First-principles data

Task: estimate the optB88-vdW result for a neutral vacant Ca site (VCa) (11-fold site) in Ca₆NiAs₂ in P-62m, No. 189 (vs. pure elements, 27 atoms/cell) (remark: doubtful: it includes the strain energy of another functional's geometry).
Answer: E_form 1.27 eV